{"compound": "Ag2HgBr2I2", "space_group": "P1", "method": "r²SCAN+SOC", "hole effective mass (harmonic mean over directions) [mₑ]": 0.550}
{"compound": "CSe2", "space_group": "P42/mnm", "method": "r²SCAN+D3(BJ)", "remark": "doubtful", "hole effective mass (harmonic mean over directions) [mₑ]": 1.122}
{"compound": "Li3NbO4", "space_group": "I-42m", "method": "DFT-HSE06", "enthalpy of formation [eV atom⁻¹]": -2.5}
{"compound": "CsPH", "space_group": "P1", "method": "AM05", "enthalpy of formation [eV atom⁻¹]": -0.3}